r2SCAN run on half-Heusler NiSbY finished: compression modulus = 98 GPa
r2SCAN run on Co2Ga3Mn (space group P-3m1, trigonal) finished: compression modulus = 154 GPa